* silicon, tin–hydrogen complex (Sn(Si)–H(i)), charge 0, spin 1/2, about C3v symmetry, nucleus: Si with 1 H at 1.56 Å, 3 Si at 2.34 to 2.35 Å and 1 Sn at 2.83 Å, 2.83 Å from the atom with the most spin: PBEsol on HSE06 geometries (remark: this charge is never the stable one; sensitive to the k-mesh) spin-up minus spin-down electron count in the atom's Voronoi cell 0.055 electrons
* 4H-silicon carbide, iron atom occupying a silicon lattice site (Fe(Si)), 4H polytype, charge -2, spin 2, on the hexagonal site of Si, about Cs symmetry, nucleus: Si with 4 C at 1.82 to 1.91 Å, 3.07 Å from the atom with the most spin, mean of 2 alike, the higher in isotropic coupling's size of 2 such: PBEsol on HSE06 geometries (remark: sensitive to the k-mesh) spin-up minus spin-down electron count in the atom's Voronoi cell 0.016 electrons